DFT results

At the r2SCAN+rVV10 level, the Mössbauer signal from 197Au nuclei in MnAuTe4 (manganese gold telluride) (space group P2/m, monoclinic) shows a ΔEQ(Au) of 2.61 mm/s, a Vzz at the Au nucleus of 24.1 ×10²¹ V/m² and a η of the EFG at Au of 0.36. According to DFT-r2SCAN, the Mössbauer signal from 197Au nuclei in Ca-Ag-Au compound Ca5Ag2Au (space group I4/mcm, tetragonal) has a ΔEQ(Au) of -1.04 mm/s, a Vzz at the Au nucleus of -9.76 ×10²¹ V/m² and a η of the EFG at Au of 0.00. At the DFT-r2SCAN level, the 197Au Mössbauer spectrum of Sr4Au2Zn (space group R-3m) shows a ΔEQ(Au) of -1.22 mm/s, a Vzz at the Au nucleus of -11.5 ×10²¹ V/m² and a η of the EFG at Au of 0.00. At the DFT-r2SCAN level, the 193Ir Mössbauer spectrum of VFeIrAl (space group F-43m) shows a ΔEQ(Ir) of -0.17 mm/s, a Vzz at the Ir nucleus of -1.12 ×10²¹ V/m² and a η of the EFG at Ir of 0.00. At the DFT-r2SCAN level, the Mössbauer signal from 193Ir nuclei in Ir-Pt-Zn-Al compound IrPtZnAl (space group P4mm, tetragonal) shows a ΔEQ(Ir) of -0.19 mm/s, a Vzz at the Ir nucleus of -1.26 ×10²¹ V/m² and a η of the EFG at Ir of 0.00. At the DFT-r2SCAN level, the Mössbauer signal from 197Au nuclei in La-Au-Al compound La3Au2Al4 (space group C2/m, monoclinic) shows a ΔEQ(Au) of 1.01 mm/s, a Vzz at the Au nucleus of 8.31 ×10²¹ V/m² and a η of the EFG at Au of 0.98. At the DFT-r2SCAN level, the Mössbauer signal from 197Au nuclei in Hf4Au2CN (space group P-3m1, trigonal) shows a ΔEQ(Au) of -5.27 mm/s, a Vzz at the Au nucleus of -49.6 ×10²¹ V/m² and a η of the EFG at Au of 0.00. At the DFT-r2SCAN level, the 193Ir Mössbauer spectrum of Ti2Fe2Ir2InGa (space group P-4m2) shows a ΔEQ(Ir) of -0.25 mm/s, a Vzz at the Ir nucleus of -1.56 ×10²¹ V/m² and a η of the EFG at Ir of 0.54. According to DFT-r2SCAN, the Mössbauer signal from 193Ir nuclei in Zr-Ir-In compound ZrIrIn (space group Pnma, orthorhombic) has a ΔEQ(Ir) of 3.99 mm/s, a Vzz at the Ir nucleus of 24.6 ×10²¹ V/m² and a η of the EFG at Ir of 0.57. According to DFT-r2SCAN, the Mössbauer signal from 193Ir nuclei in Zr-Ir compound Zr3Ir (space group I-42m, tetragonal) has a ΔEQ(Ir) of 3.97 mm/s, a Vzz at the Ir nucleus of 23.4 ×10²¹ V/m² and a η of the EFG at Ir of 0.79. At the DFT-r2SCAN level, the Mössbauer signal from 197Au nuclei in Au-In-Ga compound AuInGa3 (space group P21/m, monoclinic) shows a ΔEQ(Au) of 0.84 mm/s, a Vzz at the Au nucleus of 7.94 ×10²¹ V/m² and a η of the EFG at Au of 0.07. According to DFT-r2SCAN, the Mössbauer signal from 197Au nuclei in Hf-Au-Zn compound Hf3Au2Zn4 (space group C2/m, monoclinic) has a ΔEQ(Au) of 2.42 mm/s, a Vzz at the Au nucleus of 22.8 ×10²¹ V/m² and a η of the EFG at Au of 0.09. According to r2SCAN+rVV10, the Mössbauer signal from 197Au nuclei in La3AuN (lanthanum gold nitride) (space group Ima2, orthorhombic) has a ΔEQ(Au) of -0.60 mm/s, a Vzz at the Au nucleus of -5.52 ×10²¹ V/m² and a η of the EFG at Au of 0.39. According to DFT-r2SCAN, the Mössbauer signal from 193Ir nuclei in V-Rh-Ir compound VRh2Ir (space group Cmcm, orthorhombic) has a ΔEQ(Ir) of 1.33 mm/s, a Vzz at the Ir nucleus of 7.51 ×10²¹ V/m² and a η of the EFG at Ir of 0.97. At the DFT-r2SCAN level, the 197Au Mössbauer spectrum of LaAuAl (space group Pnma) shows a ΔEQ(Au) of 1.00 mm/s, a Vzz at the Au nucleus of 8.72 ×10²¹ V/m² and a η of the EFG at Au of 0.70. According to DFT-r2SCAN, the Mössbauer signal from 193Ir nuclei in La-Ir-Zn compound La4IrZn (space group F-43m, cubic) has a ΔEQ(Ir) of 4.09 mm/s, a Vzz at the Ir nucleus of 26.5 ×10²¹ V/m² and a η of the EFG at Ir of 0.00. At the DFT-r2SCAN level, the 193Ir Mössbauer spectrum of Ba2Ir2Sn2B (space group C2/m) shows a ΔEQ(Ir) of 0.72 mm/s, a Vzz at the Ir nucleus of 4.63 ×10²¹ V/m² and a η of the EFG at Ir of 0.23. According to DFT-r2SCAN, the 197Au Mössbauer spectrum of La2AuGa3Al4 (space group P-4m2) has a ΔEQ(Au) of -2.25 mm/s, a Vzz at the Au nucleus of -21.2 ×10²¹ V/m² and a η of the EFG at Au of 0.00. According to DFT-r2SCAN, the Mössbauer signal from 197Au nuclei in Sr-Ag-Au compound SrAg3Au (space group I4mm, tetragonal) has a ΔEQ(Au) of -2.93 mm/s, a Vzz at the Au nucleus of -27.6 ×10²¹ V/m² and a η of the EFG at Au of 0.00. According to DFT-r2SCAN, the Mössbauer signal from 193Ir nuclei in La-Ir-Cu compound La2IrCu3 (space group Fmmm, orthorhombic) has a ΔEQ(Ir) of 3.48 mm/s, a Vzz at the Ir nucleus of 20.7 ×10²¹ V/m² and a η of the EFG at Ir of 0.76. At the DFT-r2SCAN level, the Mössbauer signal from 193Ir nuclei in InIr2O6 (indium iridium oxide) (space group P21/m, monoclinic) shows a ΔEQ(Ir) of -4.05 mm/s, a Vzz at the Ir nucleus of -25.4 ×10²¹ V/m² and a η of the EFG at Ir of 0.45. At the DFT-r2SCAN level, the 197Au Mössbauer spectrum of Ba2AuGa5 (space group Cmcm) shows a ΔEQ(Au) of 5.58 mm/s, a Vzz at the Au nucleus of 51.0 ×10²¹ V/m² and a η of the EFG at Au of 0.44. At the DFT-r2SCAN level, the Mössbauer signal from 193Ir nuclei in Hf3IrSi3 (hafnium iridium silicide) (space group C2/m, monoclinic) shows a ΔEQ(Ir) of 2.30 mm/s, a Vzz at the Ir nucleus of 13.7 ×10²¹ V/m² and a η of the EFG at Ir of 0.72. At the DFT-r2SCAN level, the 197Au Mössbauer spectrum of Mn3Pt12Au (space group P4/mmm) shows a ΔEQ(Au) of 0.39 mm/s, a Vzz at the Au nucleus of 3.71 ×10²¹ V/m² and a η of the EFG at Au of 0.00. At the DFT-r2SCAN level, the Mössbauer signal from 193Ir nuclei in NiIrO4 (nickel iridium oxide) (space group P2/c, monoclinic) shows a ΔEQ(Ir) of 0.99 mm/s, a Vzz at the Ir nucleus of 5.79 ×10²¹ V/m² and a η of the EFG at Ir of 0.84. According to DFT-r2SCAN, the 193Ir Mössbauer spectrum of CaLaIr2Zn (space group Imm2) has a ΔEQ(Ir) of -5.85 mm/s, a Vzz at the Ir nucleus of -36.0 ×10²¹ V/m² and a η of the EFG at Ir of 0.57. At the DFT-r2SCAN level, the Mössbauer signal from 193Ir nuclei in Zr2IrSi2 (zirconium iridium silicide) (space group C2/m, monoclinic) shows a ΔEQ(Ir) of 2.06 mm/s, a Vzz at the Ir nucleus of 12.5 ×10²¹ V/m² and a η of the EFG at Ir of 0.66. At the DFT-r2SCAN level, the 197Au Mössbauer spectrum of Ca2Pt2Au (space group C2/c) shows a ΔEQ(Au) of -2.69 mm/s, a Vzz at the Au nucleus of -25.1 ×10²¹ V/m² and a η of the EFG at Au of 0.22. According to DFT-r2SCAN, the Mössbauer signal from 197Au nuclei in SrMgAu2Si2 (strontium magnesium gold silicide) (space group P-3m1, trigonal) has a ΔEQ(Au) of 3.14 mm/s, a Vzz at the Au nucleus of 29.6 ×10²¹ V/m² and a η of the EFG at Au of 0.00. According to DFT-r2SCAN, the 197Au Mössbauer spectrum of Pd3Au (space group Pmmn) has a ΔEQ(Au) of -0.12 mm/s, a Vzz at the Au nucleus of -1.01 ×10²¹ V/m² and a η of the EFG at Au of 0.96. According to r2SCAN+rVV10, the Mössbauer signal from 197Au nuclei in RbK2Au3P2 (rubidium potassium gold phosphide) (space group R-3m, rhombohedral) has a ΔEQ(Au) of -5.61 mm/s, a Vzz at the Au nucleus of -52.8 ×10²¹ V/m² and a η of the EFG at Au of 0.09. According to r2SCAN+rVV10, the Mössbauer signal from 197Au nuclei in SmAuSb2 (samarium gold antimonide) (space group P4/nmm, tetragonal) has a ΔEQ(Au) of -0.13 mm/s, a Vzz at the Au nucleus of -1.27 ×10²¹ V/m² and a η of the EFG at Au of 0.00.